Computed values

HCOO/Ru(0001) with 1.3 EtCp nm⁻² preadsorbed, cell cross-section 1.59 nm^2
functional: rev-vdW-DF2
shortest bond from adsorbate O to surface Ru: 2.13 Å
longest O-C bond length within the adsorbate: 1.27 Å
C-H bond length within the adsorbate: 1.11 Å